{"compound": "orthorhombic ZnPdSc", "space_group": "Cmcm", "system": "r2SCAN structure, axes a < c < b", "method": "r2SCAN meta-GGA", "ballistic conductance per area (across the (001) plane) [×10¹⁵ S/m²]": 0.595, "ballistic conductance per area (across the (100) plane) [×10¹⁵ S/m²]": 0.677, "ballistic conductance per area (across the (010) plane) [×10¹⁵ S/m²]": 0.563, "ballistic conductance per area (across the (110) plane) [×10¹⁵ S/m²]": 0.671, "ballistic conductance per area (across the (101) plane) [×10¹⁵ S/m²]": 0.614, "ballistic conductance per area (across the (011) plane) [×10¹⁵ S/m²]": 0.563}
{"compound": "Ta(NtBu)(NEt2)3 adsorbed on fluorinated monoclinic ZrO2(-111), with 18.0 F per nm²", "system": "coverage 0.56 per nm², intact", "method": "HSE06-D3//r2SCAN+rVV10", "remark": "not checked against measurements; the surface is metastable, as it has a lower form; a bond of the surface opens", "adsorption energy (negative if bound) [eV]": -1.91}
{"compound": "regular Al-O bond near the interface between a-Al2O3 and the bixbyite-structure In2O3(001) beneath it", "system": "2.0 Å into the amorphous Al2O3 from interface 2, total charge 0, reaction: Al-O + H2 → Al-H + H-O", "method": "HISS + transition-state theory with a kT/h prefactor", "remark": "one path at one site in one model; may include a change elsewhere in the stack; not checked against measurements", "log10 of the zero-point-corrected forward rate per second (at 125 °C)": 8.2, "log10 of the zero-point-corrected forward rate per second (at 400 °C)": 10.4, "log10 of the zero-point-corrected reverse rate per second (at 125 °C)": 5.5, "log10 of the zero-point-corrected reverse rate per second (at 400 °C)": 8.8}
{"compound": "non-crystalline In–Ga–Zn oxide with [In]:[Ga]:[Zn] = 2:1:2", "system": "Zn atom (bonded to 4 O at 1.95 to 2.20 Å), defect-free, quenched sample 3", "method": "r2SCAN meta-GGA", "remark": "such values missed their lab check; a learned potential made the glass", "quadrupole coupling C_Q of ⁶⁷Zn [MHz]": 27.6, "field-gradient asymmetry η": 0.28}
{"compound": "non-crystalline In–Ga–Zn oxide with [In]:[Ga]:[Zn] = 4:1:1", "system": "O atom (neighbours Ga at 1.91 Å (which has 5 O), Ga at 2.05 Å (4 O), In at 2.10 Å (5 O), In at 2.24 Å (6 O); 2.73 Å from the defect) at an O vacancy holding one H (charge 0; as H on metal; the missing O was bonded to 3 In and 1 Zn; nearest metals In at 1.9 Å, Ga at 1.9 Å, In at 2.5 Å, In at 3.0 Å and Zn at 3.0 Å)", "method": "LAK on r2SCAN geometries", "remark": "not checked against measurements; a learned potential made the glass; the structure isn't a minimum in HSE06; it may ionize in a larger cell; this form is never the stable one in HSE06", "isotropic ¹⁷O hyperfine coupling [MHz]": -32.7, "principal ¹⁷O hyperfine value (smallest in size) [MHz]": -25.3, "principal ¹⁷O hyperfine value (middle in size) [MHz]": -25.4, "principal ¹⁷O hyperfine value (largest in size) [MHz]": -47.6}
{"compound": "cluster of 3 Al atoms on the bare (0001) surface of α-Al2O3", "system": "unreacted with the surface", "method": "rev-vdW-DF2", "remark": "the same calculation in r2SCAN+rVV10 missed its lab check; the flat form isn't level", "energy of the heaped or upright form less the flat-lying form [eV]": -0.51}
{"compound": "the gas-phase reaction Bi(OiPr)3 + NH3 → Bi(NH2)(OiPr)2 + iPrOH", "method": "PBE0-D3(BJ)", "remark": "not checked against measurements", "reaction enthalpy at 298 K [kJ/mol]": 35.0, "reaction entropy at 298 K and 1 bar [J/(mol K)]": 54}
{"compound": "V_O containing one H in amorphous In_10Ga_1Zn_1O_x", "system": "mean over 5 sites with 3 In around the site", "method": "HSE06 hybrid DFT", "remark": "a learned potential made the glass; not checked against measurements; the RPA puts such levels lower in energy; leaves out sites that trap nothing; some of its traps are shallow in r2SCAN, and may ionise in a larger cell", "transition level below conduction band (+1/-1) [eV]": -1.11, "transition level below conduction band (+1/-1, after any downhill hop at each charge) [eV]": -1.32}
{"compound": "intermediate in the aqueous cleavage of the Si-H bond of Si(OSiH3)(SiH3)2-H (a cluster model of silicon's native oxide) by water", "system": "3 further explicit waters, in pure water, associative path; at this point: adduct", "method": "ωB97M-V/SMD//B3LYP-D4", "Si-H Wiberg bond order (bond to the leaving group)": 0.90, "intrinsic atomic orbital charge on the central Si [e]": 0.71, "intrinsic atomic orbital charge on the leaving H [e]": -0.17}
{"compound": "anatase TiO2 co-doped with 1 Y and 1 Ta on Ti sites per 8 formula units", "system": "lowest arrangement found, stress-free, space group P1, the ideal anatase cell's axes a ≤ b", "method": "DFT (PBEsol)", "remark": "not checked against measurements", "lattice constant a [Å]": 3.784, "lattice constant b [Å]": 3.843, "lattice constant c [Å]": 10.094, "volume per formula unit [Å³]": 36.70, "largest deviation of a cell angle from 90° [degrees]": 0.4}
{"compound": "vacancy-compensated ZrO2:Sr (space group Pca21, 6.25 at.% Sr on a cation basis, 3.12% of O sites empty, dopants filling neighboring cation planes ⊥ c in turn)", "system": "stress-free, Zr30Sr2O62 cell", "method": "r2SCAN+rVV10", "mean static permittivity (at fixed strain)": 27.5, "static permittivity along the long axis a (at fixed strain)": 23.0, "static permittivity along b (at fixed strain)": 26.8, "static permittivity along the polar axis c (at fixed strain)": 32.6}
{"compound": "Si-rich a-SiN:H with 13 at.% H (Si52N56H16 model)", "system": "reaction Si-H + HF → Si-F + H2 of one molecule with one Si-H bond, at one 1.49 Å bond picked for a low transition state, with the attacked Si bonded to 1 H, 2 N and 1 Si, and the leaving H to 1 Si, with the molecule beside it, before it reacts", "method": "r2SCAN+rVV10", "remark": "the glass is a bond-switching model", "distance from the attacked Si to the leaving H [Å]": 1.49, "distance from the attacked Si to the molecule's F [Å]": 5.17, "distance from the molecule's F to the transferred H [Å]": 0.97, "distance from the leaving H to the transferred H [Å]": 4.57}
{"compound": "polar Pca2_1 Hf0.5Zr0.5O2(001) slab between the (110) faces of two molybdenum electrodes shorted together", "system": "8 cation planes thick, ordered alloy, bcc Mo strained to fit the film, abrupt single-domain model, polarization counted from cubic fluorite, with Nb in place of all the outermost cations and 1/2 O added for each outermost cation at its top interface", "method": "LDA on r2SCAN+rVV10 geometries", "remark": "not checked against measurements; such voltages were far off in lab checks, mostly with the wrong sign", "built-in voltage (top electron barrier minus bottom, at zero displacement field) [V]": 0.32}
{"compound": "bare Mo(110)", "system": "reaction MoO2Cl2 → MoO2Cl* + Cl* at a full inhibitor layer of 1-hexyne (bound by BuCCH → C6H9* + ½ H2; 5.9 per nm²), 1.54 nm² cell, gas at 10 Pa", "method": "transition-state theory on r2SCAN+rVV10", "remark": "not checked against measurements; from a constrained structure, not a true saddle; the inhibitors move aside, over an unknown barrier; the top may be a constrained point on the way into the layer; with estimated vibrations", "Arrhenius activation energy of the reaction from the adsorbed state (400 °C) [eV]": 2.25, "log10 of the prefactor of the reaction from the adsorbed state in s⁻¹ (400 °C)": 11.8, "log10 of the rate constant of the reaction from the adsorbed state in s⁻¹ (400 °C)": -5.0, "log10 of the reverse rate constant in s⁻¹ (400 °C)": -1.8, "log10 of the forward rate per site in s⁻¹, ignoring the reverse reaction (400 °C)": -14.9}
{"compound": "the reaction SiHI* → SiI* + H* on Si/Ti-terminated C54-TiSi2(131) (axes a < b < c)", "method": "harmonic transition-state theory on rev-vdW-DF2", "remark": "this method missed its lab check on barriers", "log10 of the forward rate constant in s⁻¹ (200 °C)": 6.4, "log10 of the forward rate constant in s⁻¹ (300 °C)": 7.7, "log10 of the forward rate constant in s⁻¹ (400 °C)": 8.6}
{"compound": "bare W(110) surface", "system": "tetrakis(dimethylamido)hafnium adsorbed on a full inhibitor layer of 1-hexyne (bound by BuCCH → C6H9* + ½ H2; 5.4 per nm²), 1.48 nm² cell", "method": "rev-vdW-DF2//r2SCAN+rVV10", "remark": "not checked against measurements", "molecular adsorption energy (negative if bound) [eV]": -0.55}